First-principles data

Task: estimate the transition-state theory on optB88-vdW//r2SCAN+rVV10 result for the reaction [C5H7O2]* + Hf(NMe2)4 → NMe2* + [C5H7O2]Hf(NMe2)3* (Hf(NMe2)4 = tetrakis(dimethylamido)hafnium) at a full inhibitor layer of acetylacetone (enol) (bound by Hacac + OH* → C5H7O2* + H2O; 2.8 per nm²) on Cu2O(100) with 5.6 bridging OH per nm² (a model of copper's native oxide) (1.43 nm² cell, gas at 10 Pa) (remark: not checked against measurements; from a constrained structure, not a true saddle; with estimated vibrations).
Answer: Arrhenius Ea of the reaction from the adsorbed state at 250 °C 1.84 eV, common logarithm of the forward reaction rate coefficient (per second, from the adsorbed state) at 250 °C -7.8 and log₁₀ of the forward reaction rate per surface site (s⁻¹) at 250 °C, back reaction ignored -16.2

Task: estimate the PBE0-D3(BJ)//ωB97X-D3(BJ) result for the gas-phase dissociative ionization e⁻ + MoCl(NMe2) → MoCl + NMe2⁺ + 2 e⁻ (remark: not checked against measurements; a ground state's spin is unsure; the ion is taken intact, though it has a lower isomer).
Answer: 0 K thermochemical limit for the reaction 11.61 eV

Q: What does LAK on r2SCAN geometries give for an H atom (of a hydroxyl; nearest O at 1.002 and 1.67 Å; its O has Zn at 2.03 Å (which has 3 O), In at 2.18 Å (5 O), In at 2.36 Å (6 O)) at interstitial H (charge -1; as a hydroxyl; nearest metals Zn at 2.4 Å, In at 2.6 Å, Zn at 2.6 Å, In at 2.7 Å and Zn at 2.9 Å) in amorphous In-Ga-Zn oxide (In:Ga:Zn = 5:1:3) (remark: such values missed their lab check, which had only other elements; a learned potential made the glass; it may ionize in a larger cell; metals trap two of the electrons, and in HSE06 such forms are almost never as stable as charge +1; includes a lasting rearrangement of the glass)?
A: The electric quadrupole coupling constant C_Q of the ²H nucleus is 0.186 MHz and the quadrupole asymmetry parameter η is 0.07.

Task: estimate the DFT-PBEsol result for Pt (Fm-3m, No. 225) (under (111)[11-2] shear, all other stress components relaxed) (remark: sensitive to the electronic smearing).
Answer: true shear stress at a shear strain of 10.5% 1.25 GPa

Q: What does transition-state theory on r2SCAN+rVV10 give for dichlorobis(cyclopentadienyl)hafnium adsorbed on a full inhibitor layer of acetylacetone (enol) (bound by Hacac + NH2* → C5H7O2* + NH3; 3.4 per nm²) on amorphous Si3N4 with 4.3 NH2 and 4.3 NH per nm² (1.16 nm² cell, gas at 10 Pa) (remark: not checked against measurements; one patch of a glass that a learned potential made; the slab has a lower form; with estimated vibrations)?
A: The log10 of the equilibrium site occupancy (fraction of sites) by the intact molecule at 250 °C, neglecting reactions is -7.6.

Task: estimate the HSE06-D3(BJ)//r2SCAN+rVV10 result for the reaction Hf(NMe2)4 → Hf(NMe2)3* + NMe2* (Hf(NMe2)4 = tetrakis(dimethylamido)hafnium) at a full inhibitor layer of (dimethylamino)trimethylsilane (bound by SiMe3(NMe2) + H* → SiC3H9* + C2H7N; 2.7 per nm²), less one molecule per cell, on amorphous MoO3 with 4.1 OH per nm² (a model of molybdenum's native oxide) (1.46 nm² cell) (remark: not checked against measurements; one patch of a glass that a learned potential made).
Answer: ΔE, separated reactants → adsorbed products -0.61 eV

Q: What does r2SCAN+rVV10 give for tetragonal (P42/nmc) ZrO2 with Ge on 6.25% of the cation sites (clamped to the polar phase's (111) plane at +1% biaxial strain, in its own lowest orientation, one quasi-random Zr30Ge2O64 cell) (remark: this method missed its lab check)?
A: The average clamped static dielectric constant is 41.0, the zero-frequency out-of-plane permittivity, strain-clamped, with the fourfold axis roughly 55° from the film normal is 32.7, the minimum principal value of the static relative permittivity tensor at fixed strain is 19.0, the intermediate principal clamped static permittivity ε^S is 41.4 and the largest principal static dielectric constant at fixed strain is 62.5.

Task: estimate the DFT-r2SCAN result for substitutional Ag solute on the Os site at the (0001) deformation fault (I2) in Os (P6_3/mmc, No. 194) (remark: this method missed its lab check; the reference site may not be converged).
Answer: Δγ per 1% of sites (dilute random solution estimate) -39.7 mJ/m²

Task: estimate the RPBE ΔSCF on r2SCAN+rVV10 geometries result for a surface N atom (bonded to 5 Ti, and to B of the adsorbate; 0.2 Å above the adsorbate-free surface's top heavy atom) beside intact adsorbed BCl3 on bare TiN(100) surface (adsorbed at a surface density of 0.86 × 10¹⁴ per cm²) (remark: its lab check passed, but had no case like this).
Answer: N 1s core-level binding energy relative to EF (calibrated against one experimental peak) 397.46 eV and nitrogen 1s core-electron binding energy shift (ΔCEBE) from the same level in the substrate 0.25 eV

Q: What does rev-vdW-DF2 give for NH adlayer on Si-terminated Mo3Si(110) (in-plane cell area 1.35 nm²) (remark: the surface itself rearranges)?
A: The work function at a coverage of 14.8 per nm² is 3.73 eV, the average Bader charge per adsorbate at a coverage of 14.8 nm⁻² is -1.25 e, the work function at a coverage of 15.5 per nm² is 3.81 eV, the average Bader charge per adsorbate at a coverage of 15.5 nm⁻² is -1.24 e, the work function at a coverage of 16.3 per nm² is 4.41 eV and the average Bader charge per adsorbate at a coverage of 16.3 nm⁻² is -1.22 e.

Task: estimate the DFT-r2SCAN result for an O atom (bonded to 1 In, 1 Ga and 1 Zn; 3.16 Å from the defect) at interstitial H (charge +1; as a hydroxyl; nearest metals Zn at 2.4 Å, Zn at 2.4 Å, In at 2.7 Å, In at 3.4 Å and Ga at 3.5 Å) in amorphous 2:2:1 indium-gallium-zinc oxide (remark: not checked against measurements; a learned potential made the glass; without the cell's charged background, about 0.2 eV higher per unit of positive charge; with the core hole its sign may differ).
Answer: initial-state O 1s core-level shift (CLS) from the mean O binding energy in the defect-free film -0.15 eV and O 1s binding energy shift in the initial-state approximation, relative to the same atom without the defect 0.22 eV

Task: estimate the DFT-r2SCAN result for Ni at the (10-12)[1-210] symmetric tilt grain boundary in hcp Ru (substituting for Ru 3.4 Å from the boundary plane, one solute atom per 0.69 nm²) (remark: this method missed its lab check).
Answer: segregation energy relative to a substitutional site in bulk Ru (negative = favorable segregation) -0.09 eV

Task: estimate the ωB97M-V/SMD//B3LYP-D4 result for the cleavage of the In–O bond by H2O2 (O–O bond retained) in water for the In(OH)2(H2O)-OIn(OH)2(H2O) cluster model of In2O3 (3 extra explicit H2O, [etchant] = 1 M, incoming ligand coordinates to the metal first) (remark: this method missed its lab check; includes the metal's uptake of water; the metal may hold too few waters; forms with a further bridge, which can be much lower, were left out).
Answer: electronic energy of the reactant complex relative to the isolated reactants -103.3 kJ mol⁻¹, electronic energy of the In–O bond-forming first transition state with respect to the separated reactants -89.1 kJ mol⁻¹, electronic energy of INT1 (scissile bond intact, new group other than water bound to the metal) relative to the isolated reactants -108.5 kJ mol⁻¹, electronic energy change from the isolated reactants to transition state 2 (2 transfers of hydrogen) -73.9 kJ mol⁻¹, IM2 electronic energy vs. isolated reactants (non-water ligand added to metal, target bond unbroken) -112.8 kJ mol⁻¹ and ΔE(TS3, In–O cleavage) relative to isolated reactants -65.0 kJ mol⁻¹

Task: estimate the ωB97M-V//ωB97X-D3(BJ) result for gaseous Ir(O2CH) (name: (formato)iridium) (remark: a ground state's spin is unsure).
Answer: Ir 6s character of the excess-electron orbital in the rearranged anion 68 %, Ir 5d character of the excess-electron orbital in the rearranged anion 24 %, fraction of the rearranged anion's excess-electron orbital lying outside the occupied free-atom shells 5 % and RMS radius of the excess-electron orbital in the rearranged anion 1.8 angstrom

Q: What does CCSD(T)//ωB97X-D3(BJ) give for the gas-phase dissociative electron attachment e⁻ + BiMe2 → BiMe⁻ + CH3 (remark: not checked against measurements)?
A: The 0 K thermochemical limit for the reaction is 0.67 eV.

Task: estimate the HSE06 on r2SCAN geometries result for a Ga atom (bonded to 4 O; 3.35 Å from the defect) at an O vacancy (charge 0; the missing O was bonded to 2 Ga and 1 Zn; nearest metals Ga at 1.6 Å, Ga at 1.8 Å, Zn at 2.5 Å, Ga at 3.0 Å and Ga at 3.3 Å) in amorphous Ga-Zn oxide (Ga:Zn = 5:1) (remark: such values missed their lab check; a learned potential made the glass).
Answer: ⁷¹Ga quadrupolar coupling constant C_Q 25.8 MHz

Q: What does transition-state theory on rev-vdW-DF2//r2SCAN+rVV10 give for the reaction HfCl4 → HfCl3* + Cl* at a full inhibitor layer of benzaldehyde (bound by benzaldehyde → C7H5O* + ½ H2; 2.0 per nm²) on W (110), bare (1.48 nm² supercell, gas pressure 10 Pa) (remark: not checked against measurements; from a constrained structure, not a true saddle; the inhibitors move aside, over an unknown barrier; with estimated vibrations)?
A: The common logarithm of the forward reaction rate coefficient (per second, from the adsorbed state) at 250 °C is 12.2.

Q: What does DFT-r2SCAN give for gallium impurity on a silicon site at a pure-edge Lomer dislocation in Si (Fd-3m, No. 227) (Burgers vector 1/2⟨110⟩, line along ⟨110⟩, glide plane (001), core structure: 5/7 ring, one defect per 15.4 Å of line) (remark: the crystal between the cell's cores is strongly sheared)?
A: The dNN(Ga), bulk, q = -1 is 2.38 angstrom and the Löwdin partial charge of Ga in the bulk for the -1 charge state is -0.26 e.

Q: What does PBEsol on r2SCAN geometries give for W dissolved in hafnium nitride HfN (Fm-3m, No. 225) (Δμi ≤ 0 and vacancy E_f ≥ 0 as the only bounds on the rich limits, no limits from other compounds) (remark: not checked against measurements)?
A: The equilibrium activation energy for diffusion by the interstitial mechanism, relative to its most stable site (Hf-rich limit) is 10.26 eV and the equilibrium activation energy for diffusion by the interstitial mechanism, relative to its most stable site (N-rich limit) is 12.15 eV.

Task: estimate the r2SCAN+rVV10 result for tricarbonyl(1,3-cyclohexadiene)ruthenium adsorbed on a full inhibitor layer of bis(dimethylamino)dimethylsilane (bound by SiMe2(NMe2)2 + H* → SiC4H12N* + C2H7N; 2.1 per nm²), less one molecule per cell, on amorphous SiO2 with 4.1 OH per 100 Å² of surface (A = 1.45 nm² per cell) (remark: not checked against measurements; one patch of a glass that a learned potential made; the reference layer relaxed to a lower form; the slab has a lower form).
Answer: adsorption energy of the intact molecule, negative when bound -0.71 eV

Q: What does r2SCAN on r2SCAN+rVV10 geometries give for 2H-MoS2 (P63/mmc) with P on 6.25% of the S sites (2.3×10²¹ cm⁻³) (bulk layered crystal, periodic array of neutral dopants, at the undoped r2SCAN+rVV10 lattice) (remark: not checked against measurements)?
A: The change in the Fermi level's distance below the VBM on including SOC (rigid bands of the undoped host holding as many holes) is -0.013 eV.

Q: What does CCSD(T)//PBE0-D3(BJ) give for the gas-phase reaction SiMe2(NMe2)2 + HF → SiMe2F(NMe2) + HNMe2 (remark: not checked against measurements)?
A: The reaction enthalpy ΔHr at T = 298 K is -91.3 kJ mol⁻¹.

Q: What does ωB97X-D3(BJ) give for gaseous InOBr⁻ (doublet, anion of: bromooxoindium)?
A: The zero-point vibrational energy (ZPVE) is 0.048 eV.

Task: estimate the CCSD(T)//ωB97X-D3(BJ) result for the gas-phase dissociation AlMe2(PH3) → AlMe(PH3) + CH3 (remark: not checked against measurements).
Answer: ΔE_diss(0 K) 2.12 eV